Compound	Space group	Case	Theory	Remark	Result
interstitially incorporated Ir in amorphous MgAl2O4	-	mean over cells' lowest sites	DD-PBE0 on r2SCAN geometries	not checked against measurements; a learned potential made the glass	trap level Et − Ev (3+/2+) 2.92 eV; trap level Et − Ev (2+/+) 3.10 eV; trap level Et − Ev (+/−) 4.72 eV
quartz (silica)	P3221	aluminum at the silicon position next to tin at the silicon position, net spin 1 μB at charge 0 and 0 μB at charge -1	HISS	the pair isn't bound at some charges; such values missed their lab check	spectral width of the emission at T = 0 K (e⁻ capture, initial q = 0) 0.68 eV; emission bandwidth at 0 K for hole capture by a center of charge -1 0.59 eV
cubic C (carbon)	Fd-3m	substitutional sodium dopant, charge -2, spin 1/2, about C3v symmetry, nucleus: C with 4 C at 1.52 to 1.55 Å, 2.23 Å from the atom with the most spin, mean of 3 alike	r2SCAN on HSE06 geometries	in a test radical the isotropic part was over 25% off the all-electron value	¹³C Fermi contact term a 46.3 MHz; axial component b of the carbon-13 hyperfine tensor (A∥ = a + 2b) 4.56 MHz
hydroxyl-terminated wurtzite ZnO(0001) with bridging OH at a surface density of 5.6 nm⁻²	-	surface O atom (bonded to H and 2 Zn; 0.1 Å above the adsorbate-free surface's top heavy atom; one of 2 alike) beside the adsorbed product of the step O-H* + Hf(NMe2)4 → O-Hf(NMe2)3* + HNMe2, coverage 0.92 per nm²	r2SCAN ΔSCF on r2SCAN+rVV10 geometries	its lab check passed, but had no case like this; the slab has an unscreened polarization field; the product may have lower forms	final-state term of ΔEB(O 1s) relative to the substrate peak 0.96 eV
hydroxylated monoclinic HfO2(-111), with 2.3 terminal OH and 2.3 bridging OH per nm²	-	band of the Hf-O stretch of O bonded to two Hf and Ru (mixed with the skeletal bend at Hf bonded to six O; one mode per cell) at the reacting site after the step O-H* + Ru(EtCp)(dmpd) → O-Ru(EtCp)* + Hdmpd (dmpd = 2,4-dimethylpentadienyl), 1.3 nm² cell	r2SCAN+rVV10	the product may have lower forms; less sure, as it couples to atoms that were held	share of the assigned vibration in the band 34 %
a shorted capacitor of polar (Pca21) Hf0.5Zr0.5O2 (001) on Ti-ended TiN(111) and under Ir(111)	-	8 cation planes thick, ordered alloy, rock-salt TiN and fcc Ir strained to fit the film, abrupt single-domain model, polarization counted from cubic fluorite, polarized toward the top interface	r2SCAN+rVV10	the same calculation in HSE06 missed its lab check; the top electrode is strained by up to 6.9%	Schottky barrier for electrons ΦBn (P away from the contact) 1.16 eV; electron barrier height for polarization directed toward the interface 2.94 eV; hole SBH at the interface on the tail side of the polarization vector 3.50 eV; EF − EV at the interface that the polarisation points towards 1.71 eV
amorphous indium gallium oxide (In:Ga = 1:2 in atomic ratio) with interstitial oxygen	-	charge -1, with O bonded to Ga at 2.02 Å, In at 2.09 Å, In at 2.11 Å	r²SCAN	a learned potential made the glass	net Bader charge of that oxygen atom -1.00 e
a-As2Se3	-	one He atom, at one cell's lowest site, centred 3.1 Å from the nearest atom of the undisturbed glass, closest contact He to As 3.20 Å	rev-vdW-DF2 on r2SCAN+rVV10 geometries	not checked against measurements; a learned potential made the glass	gas insertion energy E_ins (w.r.t. the free gas, negative for binding) 0.02 eV
amorphous Al2O3 with 7.2 OH groups/nm²	-	F atom (bonded to Al of the surface; accepting an H bond from O; one of 2 alike) of reacted ClF3 (split into ClFO (with O from the slab, with no bond to the surface) and 2 × F (on Al)), coverage 0.90 per nm²	r2SCAN ΔSCF on r2SCAN+rVV10 geometries	not checked against measurements; one small patch, and a learned potential made the glass; the surface is metastable, as it has a lower form; other products may be lower	F 1s binding energy shift with respect to the mean F bonded to Cl in the free ClF3 molecule (3 atoms) -4.20 eV; ΔEIS(F 1s) relative to F bonded to Cl in gaseous ClF3, averaged over 3 such F atoms -3.25 eV; final-state (screening) contribution to the F 1s binding-energy shift relative to F bonded to Cl in gaseous ClF3, averaged over 3 such atoms -0.95 eV
4H-silicon carbide	-	fluorine at the carbon position next to titanium at the silicon position, 4H polytype, charge 0, spin 1/2, on the hexagonal site of Si and the quasi-cubic site of C, about Cs symmetry, nucleus: Si with 4 C at 1.87 to 1.90 Å, 3.25 Å from the atom with the most spin, mean of 2 alike	HSE	the isotropic part lacks core polarization	²⁹Si HFC Axx (principal value of smallest magnitude) -8.65 MHz; middle principal silicon-29 HFC value by magnitude -8.88 MHz; ²⁹Si HF tensor principal value Aii (largest in magnitude) -10.7 MHz
distorted, bare (100) slab of cubic TaN	-	Si atom (bonded to 3 H and N, and to N of the surface) of intact adsorbed SiH3(NiPr2), coverage 0.65 per nm²	RPBE ΔSCF on r2SCAN+rVV10 geometries	not checked against measurements; the thin slab distorts; the surface is metastable, as it has a lower form; the slab is probably too thin, so it may be 0.4 eV off; at best metastable, as a reacted form is lower	Si 2p3/2 CLS (reference: Si bonded to 3 H and N in SiH3(NiPr2) gas, WF of the adsorbate-free surface added) -1.49 eV
wurtzite-type Al0.75Sc0.25N doped with beryllium on 8.33% of the cation sites and oxygen on 8.33% of the anion sites	-	stress-free, one quasi-random Al32Sc12Be4N44O4 cell, uniform polarization reversal through the layered hexagonal structure	r2SCAN+rVV10	not checked against measurements	ΔEsw (switching barrier) 117.5 meV per formula unit; ΔE between final and initial polarization states, E_final − E_initial, with dopants kept on their original sites 1.7 meV per formula unit; spontaneous polarization Ps (half the switched charge along c) 114.2 μC cm⁻²
F-decorated Σ3 (111)[1-10] STGB of BCC W	-	1.44 solute atoms per nm²	r²SCAN	this method missed its lab check	minimum segregation energy over all sites, relative to the most stable bulk W site (negative if bound) -3.06 eV
dangling bond on a silicon atom with two Si and one O nearest neighbors, in the vicinity of the HfO2/Si(001) interface	-	0.4 Å into the Si from interface 1, the upper (001) face of Si against HfO2, total charge 0, reaction: Si-H + H′2 → Si-H′ + HH′	r²SCAN	one path at one site in one model; the same calculation in HSE06 missed its lab check	forward barrier height 2.05 eV
Ni at the Rh(111)/TaN(0001) coincidence interface with N-terminated WC-type TaN	-	one solute atom per 1.00 nm², matched at 16:13 surface cells, rotated by 13.9°, TaN strained by 1.5% and 1.5%	r²SCAN	not checked against measurements; an idealized interface, with no sites tried inside the TaN; the host has moments that may be an artifact; the fracture surfaces are metastable	solute free-surface segregation energy, TaN fracture surface vs bulk Rh substitutional site (negative if favourable) -0.08 eV
reaction SiH3Cl* → SiH3* + Cl* on Si-terminated TaSi2(10-12) precovered with 7.9 CH3 per nm²	-	1.53 nm² cell	harmonic transition-state theory on RPBE//rev-vdW-DF2	the surface itself rearranges; an adsorbed state may be short-lived; it may split as it lands; the layer has a lower arrangement that the search missed; the barrier may be far too high, as the path may not begin at the reactant's lowest pose; the saddle has no imaginary mode on a rigid slab; further bonds break past the saddle; the reactant is unbound in this method, so this means little	log₁₀ of the forward rate constant kf (s⁻¹) at 200 °C 1.7; log₁₀ of the forward rate constant kf (s⁻¹) at 300 °C 3.6; log₁₀ of the forward rate constant kf (s⁻¹) at 400 °C 4.9
HfZrO4 (HZO)	Pc	tantalum at the hafnium position next to hydrogen in an interstitial position, polar orthorhombic phase, Hf and Zr in alternate (001) planes, charge -1, spin 1/2, about C1 symmetry, nucleus: O with 2 Zr at 2.05 to 2.16 Å, 1 Hf at 2.06 Å and 1 Ta at 2.75 Å, 2.75 Å from the atom with the most spin	DD-PBE0 on HSE06 geometries	-	¹⁷O hyperfine coupling (Axx + Ayy + Azz)/3 -10.2 MHz; ¹⁷O dipolar hyperfine coupling T (A∥ = a_iso + 2T) -0.83 MHz; ¹⁷O quadrupole coupling constant -1.09 MHz; net unpaired spin inside the atomic Voronoi polyhedron 0.011 electrons
CNH2 surface species on a NiAl(100) slab with aluminum termination	-	-	rev-vdW-DF2	-	d_min(C–Al), adsorbate C to surface Al 2.01 Å; d_min(C–Ni), adsorbate C to surface Ni 2.23 Å; d_min(N–Al), adsorbate N to surface Al 2.00 Å; adsorbate C–N bond length 1.52 Å; adsorbate N–H bond length 1.03 Å
the fifth transition state in the aqueous cleavage of the Si-O bond of SiF3-OAl(OH)2(H2O) (a cluster model of a silicate of Al) by H3PO4	-	3 further explicit waters, etchant at 1 mol/L, associative path; at this point: Si-O breaks and H transfer	B3LYP-D4/C-PCM	-	Si–O distance to the leaving group 2.851 Å; magnitude of the imaginary vibrational frequency 562 cm⁻¹
antiferroelectric lead zirconate	-	silicon at the lead position, on the 4g site with 4 O neighbours at a mean 2.50 Å	r²SCAN	-	silicon Bader net charge at a total defect charge of +2 3.28 e; silicon Bader net charge at a total defect charge of 0 1.78 e; silicon Bader net charge at a total defect charge of -2 1.76 e
(Na, Ta) co-substituted perovskite BaTiO3 (2 Na on Ba sites and 2 Ta on Ti sites per 8 formula units)	-	one quasi-random cell, stress-free, space group Cm, pseudocubic axes a ≤ b ≤ c, single domain at 0 K and fixed strain	r2SCAN+rVV10 with PBEsol's Born charges and ε∞	this method missed its lab check; the cell is polar, so this may be a frozen ferroelectric's response; its force constants are noisier than usual	mean static relative permittivity 61.9; zero-frequency relative permittivity along a 73.3; zero-frequency dielectric constant for E ∥ b 73.3; static dielectric constant along c 39.3
the reaction Ru(PhEt)(chd)* → Ru(cyclo[C(CHCH3)CHCHCHCHCH])(chd)* + H* on Ru(0001) precovered with 7.5 CO per nm²	-	1.59 nm² cell, PhEt: ethylbenzene, chd: 1,3-cyclohexadiene	rev-vdW-DF2	this method missed its lab check on clean surfaces' barriers; the barrier may be too high, as the path starts above the reactants' lowest state; any barrier to entering the layer is left out	transition-state energy referenced to the vapor-phase reactant -1.49 eV
β-gallium oxide	C2/m	gold at the gallium position, charge +1, spin 1/2, on the Ga site with 6 O at a mean 2.00 Å, about C1 symmetry	PBEsol on HSE06 geometries	-	total gold spin population 0.37 electrons; total gallium spin population 0.01 electrons; total oxygen spin population 0.62 electrons
gallium zinc oxide (amorphous, 1 Ga per 2 Zn)	-	O atom (bonded to 2 Ga and 1 Zn; 2.89 Å from the defect) at interstitial H (charge +1; as a hydroxyl; nearest metals Zn at 2.5 Å, Zn at 2.5 Å, Zn at 2.5 Å, Zn at 2.8 Å and Zn at 2.8 Å)	LAK on r2SCAN geometries	such values missed their lab check; a learned potential made the glass	¹⁷O quadrupolar coupling constant C_Q 5.12 MHz